crystal; system; method; result
monoclinic Ga2O3; beryllium dopant on a gallium site complexed with an iron dopant on a gallium site, charge -1, spin 5/2, on the Ga site with 4 O at a mean 1.84 Å and the Ga site with 6 O at a mean 2.00 Å, about C1 symmetry, nucleus: Ga with 6 O at 1.92 to 2.18 Å, 2.94 Å from the atom with the most spin; DD-PBE0 on HSE06 geometries; "quadrupole coupling eQVzz/h of ⁶⁹Ga 10.8 MHz; net spin on the atom (in its Voronoi cell) 0.002 electrons"
hexagonal GaN; iron dopant on a gallium site complexed with an oxygen dopant on a nitrogen site, charge 0, spin 2, about Cs symmetry, nucleus: Ga with 4 N at 1.91 to 1.96 Å, 3.2 Å from the atom with the most spin, mean of 2 alike; HSE; "quadrupole coupling eQVzz/h of ⁶⁹Ga -9.56 MHz; field-gradient asymmetry η 0.55; net spin on the atom (in its Voronoi cell) 0.008 electrons; net s spin on the atom (in its PAW sphere) 0.002 electrons; net p spin on the atom (in its PAW sphere) 0.003 electrons; net d spin on the atom (in its PAW sphere) 0.003 electrons"